First-principles data

## monoclinic HfO2, complex of a Si-on-Hf substitution and a Sr-on-Hf substitution, charge -1, spin 1/2, about C1 symmetry, nucleus: Hf with 7 O at 1.99 to 2.27 Å, 2.16 Å from the atom with the most spin
r2SCAN on HSE06 geometries results
remark: this charge is never the stable one; the isotropic part lacks core polarization
isotropic hyperfine coupling constant of ¹⁷⁷Hf: -17.4 MHz
¹⁷⁷Hf anisotropic hyperfine parameter b (A∥ = a + 2b): -0.72 MHz

## ordered Hf0.5Zr0.5O2 (space group Pc), complex of an Al-on-Zr substitution and a W-on-Hf substitution, polar orthorhombic phase, Hf and Zr in alternate (001) planes, charge -3, spin 1, about C1 symmetry, nucleus: Hf with 7 O at 2.07 to 2.22 Å, 3.31 Å from the atom with the most spin
r2SCAN on HSE06 geometries results
remark: hardly checked against measurements for such a metal; the isotropic part lacks core polarization
isotropic hyperfine coupling constant of ¹⁷⁷Hf: 4.16 MHz
¹⁷⁷Hf anisotropic hyperfine parameter b (A∥ = a + 2b): 0.43 MHz

## hafnon (HfSiO4), complex of a N-on-O substitution and a Si antisite on the Hf site, charge 0, spin 1/2, about Cs symmetry, nucleus: Hf with 7 O at 2.11 to 2.25 Å and 1 N at 2.41 Å, 2.41 Å from the atom with the most spin
r2SCAN on HSE06 geometries results
remark: the isotropic part lacks core polarization
isotropic hyperfine coupling constant of ¹⁷⁷Hf: -13.7 MHz
¹⁷⁷Hf anisotropic hyperfine parameter b (A∥ = a + 2b): -0.68 MHz